| Crystal | Symmetry | System | Theory | Remark | Result |
|---|---|---|---|---|---|
| aqueous-phase Ge–O bond scission in the cluster model Ge(GeH$_3$)$_2$(OH)–OGeH$_3$ of native GeOx, etchant HF | - | 3 extra explicit H2O, [etchant] = 1 M, associative pathway | LC-ωPBE-D3(BJ)/SMD//B3LYP-D4 | this method missed its lab check | effective activation Gibbs energy at 25 °C (maximum rise above the lowest preceding minimum, reactants included) 51.9 kJ/mol; common logarithm of the transition-state theory (TST) rate per bond per second in 1 molar etchant at 25 °C 3.7 |
| rearranged form of amorphous Al2O3 with F, then modified (O replaced by 2 F: 1.8 per nm²) | - | recoil ejection of AlF from the surface, kick along the outward normal to the group AlF as a whole, which has 1 Al-O and 3 Al-F bonds to the surface and whose Al lies 1.46 Å below the highest atom, 1.11 nm² cell at 0 K, one trajectory after a recoil of 13.15 eV, the departing fragment being the kicked atoms with any ligands that hung on them, less any that have broken away | r2SCAN molecular dynamics | a learned potential made the glass | upward displacement of the departing fragment at t = 7.32 fs 0.53 Å; upward displacement of the departing fragment at t = 15.04 fs 1.03 Å; upward displacement of the departing fragment at t = 23.94 fs 1.51 Å; upward displacement of the departing fragment at t = 38.11 fs 2.07 Å; upward displacement of the departing fragment at t = 55.69 fs 2.53 Å; upward displacement of the departing fragment at t = 76.81 fs 3.04 Å |
| the reaction Ru(cod)(CO)3* → Ru(cyclo[CCH2CH2CHCHCH2CH2CH])(CO)3* + H* on Ru(0001) precovered with 10.1 H per nm² | - | 1.59 nm² cell, cod: 1,5-cyclooctadiene | r2SCAN+rVV10//rev-vdW-DF2 | the same calculation in rev-vdW-DF2 missed its lab check on clean surfaces' barriers; a bond is so stretched that an adsorbate may be little more than its pieces; a ligand is bound by another atom than usual; the barrier may be far too high, as the path may not begin at the reactant's lowest pose; the search may have missed a lower arrangement of the layer; only an estimate, as no saddle converged | forward activation barrier from the adsorbed reactant 0.41 eV |
| NbBr$_5$ adsorbed on the Si-terminated NbSi$_2$(10$\bar{1}$2) surface pre-covered by 6.5 Br nm⁻² | - | slab area 1.53 × 10⁻¹⁴ cm² per cell | rev-vdW-DF2 | this method missed its lab check on clean surfaces; the surface itself rearranges; an adsorbed state may be short-lived; it may split as it lands; it binds differently on the clean surface | weakening of adsorption relative to the clean surface (positive if weaker) 2.34 eV |
| gas-phase WH$_3$Cl$_2$ + AlH$_3$ ligand-exchange product complex before dissociation into WH$_4$Cl and AlH$_2$Cl | - | spin-1/2 state | ωB97X-D3(BJ) | - | Al-Cl bond distance (bond that forms during the reaction) 2.11 Å; Al-Cl Mayer bond order (bond formed by the reaction) 1.15 |
| 2H-MoS$_2$ (P63/mmc) with a substitutional Zr_Mo density of 7.7×10²⁰ cm⁻³ (4.17% of the Mo sublattice) | - | neutral dopants periodically arranged in the layered bulk, cell fixed to the undoped r2SCAN+rVV10 one, spin-orbit interaction omitted | r2SCAN on r2SCAN+rVV10 geometries | not checked against measurements; its carriers just fill a band of the ordered array, and might be free in a random alloy | E$_V$(doped) − E$_V$(undoped) with the host cores aligned 0.119 eV; VBM spectral weight 88 %; Zr character at the top of the valence band 2.7 %; host-core-aligned shift of the conduction band minimum (CBM) with doping 0.039 eV; conduction-band-edge spectral weight after doping 94 %; Zr contribution to the conduction band minimum 0.3 % |
| Zn4SeS3 | P-43m | Co on Zn's site, an ordered alloy, with the pure elements as reservoirs | r2SCAN with HSE06 band edges | not checked against measurements | defect formation energy at mid-gap 1.04 eV; most stable charge state with the Fermi level at midgap 0.00 e |
| Si dangling-bond site backed by three N and substituted with Sb, near the interface of Si$_3$N$_4$ on the polar orientations of GaN | - | depth 5.1 Å in a-Si$_3$N$_4$ from interface 2 with the N face (000$\bar{1}$) of GaN | TASK | one site in one model; the same calculation in HSE06 missed its lab check | 0/-1 CTL relative to the GaN VBM 2.27 eV; -1/-2 CTL relative to the GaN VBM 3.06 eV |
| low-cristobalite SiO$_2$(101) carrying 4.9 single (Q³) SiOH groups per 100 Å² | - | reaction O-SiHCl2* + H2O2 → O-SiCl2(OH)* + H2O (oxidant's insertion; following O-H* + SiHCl3 → O-SiHCl2* + HCl; the grafted Si is bonded to one O of the surface), simulation box cross-sectional area: 1.63 nm2 | rev-vdW-DF2//r2SCAN+rVV10 | not checked against measurements | pre-reaction adsorption energy (negative = energetically favorable) -0.66 eV; overall reaction energy ΔE (isolated reactants → isolated products) -4.64 eV; net energy change for adsorption plus surface reaction, starting from separated reactants and excluding product desorption -4.77 eV; gaseous product desorption energy 0.13 eV |
| gaseous BMe3(NHMe2)⁺ | - | doublet, cation of: (dimethylamine)trimethylboron | ωB97X-D3(BJ) | - | ZPE 5.745 eV |
| amorphous mixed oxide of indium, gallium and zinc in the atomic proportions 2:3:1 | - | Ga atom (bonded to 4 O; 2.87 Å from the defect) at interstitial H (charge -1; as a hydroxyl; nearest metals Zn at 2.4 Å, Zn at 2.5 Å, In at 2.6 Å, Ga at 2.9 Å and Ga at 3.3 Å) | r2SCAN meta-GGA | not checked against measurements; a learned potential made the glass; metals trap two of the electrons, and in HSE06 such forms are almost never as stable as charge +1; includes a lasting rearrangement of the glass; without the cell's charged background, about 0.2 eV higher per unit of positive charge; with the core hole its sign may differ | initial-state Ga 1s core-level shift (CLS) from the mean Ga binding energy in the defect-free film 0.11 eV; initial-state Ga 1s core-level binding energy shift relative to the same atom in the defect-free structure 0.07 eV |
| H adatom on Al-terminated Al$_3$Ti(110) at an H precoverage of 17.1 nm⁻² | - | slab area 1.4 × 10⁻¹⁴ cm² per cell | optB88-vdW//rev-vdW-DF2 | the same calculation in rev-vdW-DF2 missed its lab check on clean surfaces; the search may have missed a lower arrangement of the layer | E$_f$ [reference species: H$_2$(g)] -0.03 eV; weakening of adsorption relative to the clean surface (positive if weaker) 0.10 eV |
| otherwise hydrogen-terminated Si(110) surface | - | band of the Ge-P stretch of PH2 bonded to Ge (one mode per cell) at the reacting site after the step PH3(g) → PH2* + H* (at two bonded surface atoms (bare Ge and bare Ge)), computational cell 1.3 nm² in area | r2SCAN+rVV10 | not checked against measurements; the product may have lower forms | infrared band strength per cell for out-of-plane polarisation 0.8 km/mol |
| NiSi | No. 62 | unsupported 0.84-nm-thick nanosheet with (001) faces, made, 12-atomic-layer slab, both surfaces Si-terminated, unrelaxed spacing of 0.59 Å to the subsurface Ni layer, T = 300 K, transport along [010] | r2SCAN meta-GGA | not checked against measurements; magnetic here, unlike the bulk, perhaps spuriously; another spin state competes | G↑/(G↑ + G↓) in the ballistic limit (↑ = majority spin) 56 % |
| W diffusion along the Ir(111)/Si-terminated 3C-SiC(111) coincidence interface | - | lattices matched 4:3 by surface cells, in-plane rotation 30°, SiC lattice strained to fit by 1.9% and 1.9% | RPBE | the same calculation in r2SCAN missed its lab check; an idealized interface | energy of substitutional W above the most favourable W configuration there 0.00 eV; E(W_Ir + V_Ir pair) − E(most stable W state there) 1.21 eV |
| wurtzite Al0.67Sc0.33N with Ti on 8.33% of the cation sites and C on 8.33% of the anion sites | - | stress-free, one quasi-random Al28Sc16Ti4C4N44 cell, uniform polarization reversal through the layered hexagonal structure | r2SCAN+rVV10 | not checked against measurements | polarization reversal barrier 64.0 meV per formula unit; total energy change on polarization reversal with the dopant configuration frozen 24.9 meV per formula unit; spontaneous polarization P$_s$ (half the switched charge along c) 100.7 μC/cm2 |